Computed values

transition state for gas-phase ligand exchange between SiHCl3 and AlH(CH3)2 to give SiH2Cl2 and Al(CH3)2Cl, singlet path
functional: ωB97X-D3(BJ)
magnitude of the imaginary frequency: 180 cm-1
Si-Al distance (additional bond between the two reactants): 2.92 Å
Si-Al Mayer bond order (additional bond between the two reactants): 0.16
total Hirshfeld charge on the first reactant's atoms: -0.05 e

transition state of the gas-phase ligand exchange NbH3Cp2 + Al(CH3)3 → NbH2(CH3)Cp2 + AlH(CH3)2, singlet path
functional: ωB97X-D3(BJ)
magnitude of the imaginary frequency: 326 cm-1
Nb-Al distance (additional bond between the two reactants): 3.25 Å
Nb-Al Mayer bond order (additional bond between the two reactants): 0.20
total Hirshfeld charge on the first reactant's atoms: 0.39 e

transition state of the gas-phase reaction Hf(CH3)2Cp2 + Si(OH)(NH2)3 → Hf(OSi(NH2)3)(CH3)Cp2 + CH4, singlet path; second reactant: a molecular model of a silanol on nitride; surface modeled: silicon nitride
functional: ωB97X-D3(BJ)
magnitude of the imaginary frequency: 648 cm-1
Hf-H distance (additional bond between the two reactants): 2.17 Å
Hf-H Mayer bond order (additional bond between the two reactants): 0.16
total Hirshfeld charge on the first reactant's atoms: 0.02 e

the transition state of the gas-phase reaction Ru(C2H5)Cp(CO) + SiH3NHSiH3 → RuH(N(SiH3)2)(C2H5)Cp(CO), singlet path; second reactant: a molecular model of an imide bridge; surface modeled: silicon nitride
functional: ωB97X-D3(BJ)
magnitude of the imaginary frequency: 953 cm-1
total Hirshfeld charge on the first reactant's atoms: 0.29 e

the transition state of the gas-phase protolysis Si(CH3)3(N(CH3)2) + CH3OH → Si(CH3)2(N(CH3)2)(OCH3) + CH4, singlet path
functional: ωB97X-D3(BJ)
magnitude of the imaginary frequency: 989 cm-1
total Hirshfeld charge on the first reactant's atoms: -0.06 e

first-order saddle point along the gas-phase oxidative-addition pathway from RhCl(CO)2 + Si2H6 to Rh(SiH3)2Cl(CO)2, singlet path
functional: ωB97X-D3(BJ)
magnitude of the imaginary frequency: 222 cm-1
Rh-H distance (additional bond between the two reactants): 1.94 Å
Rh-H Mayer bond order (additional bond between the two reactants): 0.24
total Hirshfeld charge on the first reactant's atoms: -0.01 e

transition state for the gas-phase protolysis reaction TiI4 + CH3OH → Ti(CH3O)I3 + HI, singlet path
functional: ωB97X-D3(BJ)
magnitude of the imaginary frequency: 930 cm-1
total Hirshfeld charge on the first reactant's atoms: -0.07 e

the transition state of the gas-phase oxidative addition Ru(tmm)(CO)2 + CH3OH → RuH(CH3O)(tmm)(CO)2, singlet path; tmm: trimethylenemethane
functional: ωB97X-D3(BJ)
magnitude of the imaginary frequency: 835 cm-1
C-H distance (additional bond between the two reactants): 1.88 Å
C-H Mayer bond order (additional bond between the two reactants): 0.17
total Hirshfeld charge on the first reactant's atoms: 0.22 e